Simulation summary

When the reaction SiH4(g) → SiH3* + H* (dissociative adsorption) at the two atoms of one dimer (bare Si and bare Si) on adsorbate-free Si(001)-(2×1) (2.36 nm² supercell) is calculated with HSE06-D3(BJ)//r2SCAN+rVV10 (remark: not checked against measurements), the adsorption energy prior to reaction, negative for binding is -0.50 eV and the reaction energy relative to the separated reactants is -2.27 eV.
We ran RPBE//r2SCAN+rVV10 on the reaction Ge2H6(g) → GeH3* + GeH3* (dissociative adsorption; GeH3 goes to the Ge atom and GeH3 to the Si atom) at the two atoms of one dimer (bare Ge and bare Si) on otherwise hydrogen-covered germanium (001)-(2×1) surface (2.56 nm² supercell) (remark: not checked against measurements) and found that its adsorption energy prior to reaction, negative for binding is 0.19 eV and its reaction energy for the lowest-energy site found, from separated reactants to product is -1.45 eV.
We ran HSE06-D3(BJ)//r2SCAN+rVV10 on the etch step (*Ge)GeF3 + HF(g) → *GeH + GeF4(g) (HF breaking the last Ge-Ge back bond; once the site has reacted with 2 HF) on germanium (100) surface in the 2×1 reconstruction with one hydrogen atom at each end of every dimer (cell area 1.28 nm²) (remark: not checked against measurements) and found that its pre-reaction adsorption energy (negative = favorable) is -0.36 eV.
When the reaction O-H* + Si(nPr)(OMe)3 → O-Si(nPr)(OMe)2* + MeOH (first ligand exchange) on amorphous SiO2 with 4.1 OH per nm² (1.45 nm² cell) is calculated with rev-vdW-DF2//r2SCAN+rVV10 (remark: not checked against measurements; one patch of a glass that a learned potential made), the adsorption energy prior to reaction, negative for binding is -1.36 eV, the reaction energy ΔE, separated reactants → separated products is -0.86 eV, the E(adsorbed products) − E(separated reactants), before desorption is -1.32 eV and the E_des of the gaseous product is 0.46 eV.
When the etch step (*N)2(*NH)Si(OH) + HCl(g) → (*N)2SiCl(OH)···*NH2 (HCl adding across the Si-N back bond (to *NH)) on β-Si₃N₄(0001) slab capped with 6.0 OH/nm² and 6.0 NH/nm² (cell area 1.50 nm²) is calculated with HSE06-D3(BJ)//r2SCAN+rVV10 with a CCSD(T) cluster correction (remark: not checked against measurements; the surface is metastable, as it has a lower form), the pre-reaction adsorption energy (negative = favorable) is -0.29 eV.
When the etch step CHF3(g) → CF2 (near the surface, with no covalent bond to it) + F (on 1 Hf) + H (on 1 O) (CHF3 breaking its C-F bond) on clean monoclinic HfO₂(1̄11) surface (1.31 nm² supercell) is calculated with r2SCAN+rVV10 (remark: not checked against measurements), the pre-reaction adsorption energy, negative for a bound state is -0.76 eV and the reaction energy from the separated reactants to the product is 0.21 eV.
We ran rev-vdW-DF2//r2SCAN+rVV10 on the reaction OH* + aniline → NHPh* + H2O (surface group's replacement) on OH-terminated α-Al₂O₃(0001) with a bridging-OH coverage of 15.3 per nm² (1.37 nm² supercell) (remark: not checked against measurements) and found that its adsorption energy prior to reaction, negative for binding is -0.63 eV and its reaction energy from separated reactants to separated products, best site found is 0.77 eV.
We ran rev-vdW-DF2//r2SCAN+rVV10 on the etch step (*C)3SiH + CF3(g) → (*C)3Si• + CHF3(g) (CF3• taking H) on 4H-SiC(0001), with one H on each top Si atom (0.98 nm² cell) (remark: not checked against measurements; on the hexagonally stacked one of this polytype's two terraces) and found that its pre-reaction adsorption energy (negative = favorable) is -0.16 eV, its overall reaction energy (isolated reactants to isolated products) is -0.76 eV, its reaction energy ΔEr (free reactants to adsorbed products, desorption excluded) is -0.92 eV and its desorption energy of the gas-phase product is 0.15 eV.
We ran HSE06-D3(BJ)//r2SCAN+rVV10 on the reaction Mg(C5H5)2(g) → MgC5H5* + C5H5* (dissociative adsorption; MgC5H5 goes to the N atom and C5H5 to the Al atom) at two top atoms that surface each other across a trough (bare Al and bare N) on clean (112̄0) surface of AlN (1.07 nm² supercell) (remark: not checked against measurements; crowded by its periodic images) and found that its adsorption energy prior to reaction, negative for binding is -2.33 eV.
We ran rev-vdW-DF2//r2SCAN+rVV10 on the etch step HF(g) → F (on 1 Zr) + H (on 1 O) (HF splitting its H-F bond, starting over Zr and O) on hydroxylated monoclinic ZrO2(-111), with 4.5 bridging OH per nm² (cell area 1.33 nm²) (remark: not checked against measurements) and found that its pre-reaction adsorption energy (negative = favorable) is -0.87 eV and its reaction energy from separated reactants to product is -1.19 eV.